Calculated properties

* HfTiCu in P4/mmm: DFT (PBEsol) lowest zone-centre optic mode frequency (negative when imaginary) 72.24 cm⁻¹, phonon-induced electrical resistivity parallel to the basal plane at 300 K 36.70 μΩ-cm, phonon-limited electrical resistivity ρ_c at 300 K 54.67 μΩ-cm, e-ph coupling constant 0.382, electron mean free path λ (300 K) 5.310 nm
* RbIrS2 in R-3m: DFT (PBEsol) lowest zone-centre optic mode frequency (negative when imaginary) 79.10 cm⁻¹, relative permittivity ε_r (electronic contribution, averaged over directions) 9.244, long-wavelength refractive index n_∞ averaged over polarisation directions 3.040
* TiWCr2 in Fm-3m: DFT-LDA lowest zone-centre optic mode frequency (negative when imaginary) 227.3 cm⁻¹
* NbZn2Ga in P4/mmm, -2.25% uniaxial strain along [100]: PET-OMat-S (machine-learned potential) lowest zone-centre optic mode frequency (negative when imaginary) 138.2 cm⁻¹